α-quartz SiO2(0001) with 9.7 geminal silanols per nm², etch step (*O)2SiF2 + HCl(g) + NH3(g) → (*O)SiClF2 + *OH + NH3(g) (HCl breaking the Si-O back bond, with NH3 as the proton's relay), 1.44 nm² cell / HSE06-D3(BJ)//r2SCAN+rVV10 with a ωB97M-V cluster correction (remark: r2SCAN+rVV10 missed its lab check on barriers; a higher saddle may lie on the way; a proton is already shared or passed in the adsorbed state; the saddle covers only a later part of the step) / activation energy from the adsorbed state: 1.84 eV